Computed values

Calculations on a (100)-oriented AlBP₂ surface [C2/m] (d_slab = 11.8 Å) with DFT (PBEsol) yield a density of electronic states g(E) within roughly 0.2 eV on either side of the Fermi level of 0.226 states/eV per atom. Calculations on the (100) surface of Pd4S [P-421c] (5.1 Å film) with DFT-LDA yield a density of electronic states g(E) within roughly 0.2 eV on either side of the Fermi level of 1.020 states/eV per atom. With LDA (VWN), we obtain for a (110)-oriented bcc In surface (d_slab = 10.7 Å) (remark: doubtful) a density of electronic states g(E) within roughly 0.2 eV on either side of the Fermi level of 0.485 states/eV per atom. Calculations on TiHfCN [P4/mmm] with DFT (PBE) yield a density of electronic states g(E) within roughly 0.2 eV on either side of the Fermi level of 0.293 states/eV per atom, an avg. Fermi velocity vF of 6.701 10⁵ m/s, a GH of 190.2 GPa, an aggregate Young's modulus Y (VRH) of 458.0 GPa, a second-order elastic constant C11 of 525.3 GPa and a second-order elastic constant C12 of 165.4 GPa.